DFT results

transition-state theory on HSE06-D3(BJ)//r2SCAN+rVV10 run on methyl-terminated amorphous SiO2 with residual OH (2.8 Si-CH3 and 1.4 OH per nm²), a model of SiOCH, reaction O-H* + Ru(EtCp)(NC4H4) → O-Ru(EtCp)* + pyrrole (Ru(EtCp)(NC4H4) = (ethylcyclopentadienyl)(pyrrolyl)ruthenium), 1.45 nm² cell, gas at 10 Pa (remark: not checked against measurements; one patch of a glass that a learned potential made; the slab may have a lower form) finished: Arrhenius activation energy of desorption of the gaseous product (250 °C) = 1.09 eV, log10 of the rate constant of desorption of the gaseous product in s⁻¹ (250 °C) = 6.9